DFT results

barium zirconium nitride (BaZrN2) (R-3m), biaxially strained by -0.8% in the (10-10) plane; MACE-MPA-0 (machine-learned potential); volume per atom 16.0 Å³ per atom
Pt2VSSe5 (P3m1), in the TaPt2SSe5 lattice; PBEsol; near-Fermi-level density of states (DOS, window half-width ≈ 0.2 eV) 0.360 states/eV per atom; spin polarisation near the Fermi level 64.36 %; highest spin magnetic moment among all atomic sites 1.780 μ_B
vanadium tungsten oxide (V2WO8) (P1), P1 atomic arrangement with 30% mixed pairs; PET-OMat-S (machine-learned potential); volume per atom 13.2 Å³ per atom
MnC18N5H16O4 (P-1), +4.5% axial strain in the [001] direction; LDA+U; highest spin magnetic moment among all atomic sites 3.722 μ_B